DFT results

Compound & Space group & Method & Remark & Highest phonon wavenumber at q = 0 (without LO–TO splitting) [cm-1] \\
\hline
Gd2GaSbO7 & Imma & r2SCAN & without LO-TO splitting & 767 \\
Ba2PbCeO6 & No. 148 & HSE06 & without LO-TO splitting & 689 \\